crystal & space group & system & method & adsorption energy of intact CO (RPBE) [eV] \\
\hline
SmNiSb$_{2}$ & No. 129 & (001) facet & RPBE & -0.66 \\